Simulation summary

DFT-PBE run on SrKSb (space group #194) finished: calculated smallest valence-to-conduction band separation at the same k-point = 0.46 eV
r2SCANh run on α-Fe2O3 (space group R-3c) finished: calculated smallest valence-to-conduction band separation at the same k-point = 2.88 eV, calculated density = 5.32 g/cm3; vs measured: smallest direct gap 2.58 eV (corundum, photoelectrochemical spectral response), density 5.2 g/cm³ (hematite, 298 K)
hybrid DFT (HSE06) run on lanthanum sulfobromide (space group #186) finished: calculated smallest valence-to-conduction band separation at the same k-point = 4.49 eV
DFT (r2SCAN) run on IrThH3 (space group #187) finished: calculated smallest valence-to-conduction band separation at the same k-point = 0.62 eV
hybrid DFT (HSE06) run on bromine mononitrate (space group #36) finished: calculated smallest valence-to-conduction band separation at the same k-point = 3.71 eV
hybrid DFT (HSE06) run on AlMgLiF6 (space group #102) finished: calculated smallest valence-to-conduction band separation at the same k-point = 10.00 eV, calculated density = 3.13 g/cm3, energy relative to competing phases = -4 meV per atom
hybrid DFT (HSE06) run on AuLi2P (space group #62) finished: calculated smallest valence-to-conduction band separation at the same k-point = 1.28 eV, calculated density = 5.66 g/cm3
DFT (r2SCAN) run on KSbSe2 (space group #9) finished: calculated smallest valence-to-conduction band separation at the same k-point = 2.37 eV